DFT results

formula; system; method; remark; electrostatic potential step Δφ at a 2D electron density of 3×10¹³ cm⁻² [mV]
3-monolayer MoS2 film with AbA–BcB–CaC stacking order; sites lettered from the bottom, anions in capitals, doped by two symmetric gates, carriers at 300 K, atoms held fixed, steps are vacuum above minus below, each extrapolated to the plane midway between the outermost atoms; LDA; the same calculation in r2SCAN+rVV10 missed its lab check; -74.3